Computed values

1. silicon (Si), defect pair of an aluminum substitutional and lithium at an interstitial site, defect charge 0, point group C3v: HSE06 at r2SCAN's lattice bond length Li-Al (at the defect, 64-site cell, one k-point) 2.428 Å, mean distance from Al to 4 Si neighbours (for the defect's Al, 64-site cell, one k-point) 2.435 Å